Simulation summary

crystal	system	theory	remark	perpendicular electronic 2D polarizability α2D/ε_0 (slope of potential step vs. external field) [Å]
4L-WS₂ with an AbA–BcB–CaC–AbA stacking sequence	anions in capital letters, lowest plane first, electric field D/ε0 applied along the stacking axis, positive bottom to top, atoms not allowed to move	r2SCAN+rVV10	not checked against measurements	20.41
anti-aligned SnSe₂ bilayer in the AbC AcB registry	anions in capital letters, lowest plane first, electric field D/ε0 applied along the stacking axis, positive bottom to top, atoms not allowed to move	HSE06 on r2SCAN+rVV10 geometries	not checked against measurements	10.53
a 3-layer stack of MoSe2 in AbA BcB CaC stacking	sites lettered from the bottom, anions in capitals, in an applied vertical field D/ε0, positive upward, atoms held fixed	HSE06 on r2SCAN+rVV10 geometries	not checked against measurements	16.59
a 4-layer stack of BN in Ab Bc Ab Bc stacking	sites lettered from the bottom, anions in capitals, in an applied vertical field D/ε0, positive upward, atoms held fixed	r2SCAN+rVV10	not checked against measurements	8.22
two-layer H-MoTe₂ slab with parallel orientation and AbA-BcB stacking order	anions in capital letters, lowest plane first, electric field D/ε0 applied along the stacking axis, positive bottom to top, atoms not allowed to move	rev-vdW-DF2	not checked against measurements	12.79
R-type WS₂/MoS₂ heterobilayer (WS₂ on top) with AbA BcB stacking	ABC notation starting at the bottom, uppercase for anion sites, common lattice imposed by strain, perpendicular applied field D/ε0, negative downward, structure not re-relaxed under the field	rev-vdW-DF2	not checked against measurements	10.41
van der Waals bilayer of WSSe in AbA BcB registry with the S sides of its two S-W-Se layers facing each other	anions in capital letters, lowest plane first, electric field D/ε0 applied along the stacking axis, positive bottom to top, atoms not allowed to move	HSE06 on r2SCAN+rVV10 geometries	not checked against measurements	10.55
van der Waals bilayer of MoSSe in AbA BcB registry with the S sides of its two S-Mo-Se layers facing each other	anions in capital letters, lowest plane first, electric field D/ε0 applied along the stacking axis, positive bottom to top, atoms not allowed to move	r2SCAN+rVV10	not checked against measurements	10.70
CuInP2S6-type monolayer of CuInP2Se6 in its polar form	the polar form is taken with its dipole pointing up, in an applied vertical field D/ε0, positive upward, atoms held fixed	DFT-LDA	not checked against measurements	5.56
an α-In2Se3-type monolayer of In2Se3 in its polar form	the polar form is taken with its fourfold metal below and sixfold above, in an applied vertical field D/ε0, positive upward, atoms held fixed	DFT-LDA	not checked against measurements	8.48